Simulation summary

- Zr6CoSe2 in P-62m: DFT (r2SCAN) intrinsic resistivity at 300 K 44.2 μΩ-cm
- Au7Sn in Fm-3m: DFT-PBEsol intrinsic resistivity at 300 K 18.2 μΩ-cm
- BaY in #164: DFT (r2SCAN) (remark: doubtful) intrinsic resistivity at 300 K 128.1 μΩ-cm
- LaCuIn3 in #107: DFT-PBEsol intrinsic resistivity at 300 K 21.4 μΩ-cm
- Au in Fm-3m, +3% biaxial strain in the (111) plane, other dimensions held: DFT (r2SCAN) intrinsic resistivity at 300 K 4.8 μΩ-cm; vs measured: unstrained Au (Fm-3m): resistivity 2.22 μΩ cm (293 K)
- TiVMoCo in F-43m: DFT-PBEsol intrinsic resistivity at 300 K 20.8 μΩ-cm
- Ni5GaAs in P4/mmm: DFT-PBEsol intrinsic resistivity at 300 K 13.0 μΩ-cm
- HfVCS in #187: DFT (r2SCAN) intrinsic resistivity at 300 K 65.1 μΩ-cm
- AgCu3Ga2 in #156: DFT (r2SCAN) intrinsic resistivity at 300 K 8.2 μΩ-cm
- NbWO4 in #113: DFT-PBEsol intrinsic resistivity at 300 K 79.7 μΩ-cm
- CaAlSi in #109: DFT (r2SCAN) intrinsic resistivity at 300 K 73.2 μΩ-cm
- Rh3Al in P63/mmc: DFT (r2SCAN) intrinsic resistivity at 300 K 30.4 μΩ-cm
- NbWPd2 in #47: DFT-PBEsol intrinsic resistivity at 300 K 12.2 μΩ-cm
- HfTa2TiN2 in #6: DFT-PBEsol intrinsic resistivity at 300 K 33.4 μΩ-cm
- MgSc2Cd in #123: DFT (r2SCAN) intrinsic resistivity at 300 K 33.3 μΩ-cm
- TiV2Si2 in #127: DFT-PBEsol intrinsic resistivity at 300 K 38.3 μΩ-cm